Crystal  Theory  Remark  E_step − E_terrace (adatom at the lower step edge) [eV]
isolated Cu adatom at the A-type step (square microfacet) of Ni(111)  r²SCAN+rVV10  -  -0.804
a single Ru adatom at an A step (with a square microfacet), with Sb in every third site of its edge, of Ru(0001)  r²SCAN+rVV10  the adatom is metastable, as it's lower once it enters or rearranges the surface; functionals disagree on its spin; the slab's magnetism may be an artefact; the added element's arrangement is assumed  -1.289
a single Cu adatom at a B step (with a triangular microfacet), with W in every second site of its edge, of Cu(111)  DFT-PBEsol  the adatom is partly embedded, or the surface buckles under it; the added element's arrangement is assumed  -1.019
Al monomer at a close-packed step on Mo(110)  DFT-PBEsol  -  -0.856
a single Rh adatom at an A step (with a square microfacet), with Mn in every second site of its edge, of Rh(111)  r²SCAN+rVV10  the adatom is metastable, as it's lower once it enters or rearranges the surface; the added element's arrangement is assumed  -1.142
Ta monomer at a close-packed step on W(110)  DFT-PBEsol  -  -0.836
isolated Ru adatom at the A-type step (square microfacet) of Ir(111)  DFT-PBEsol  functionals disagree on its spin  -1.579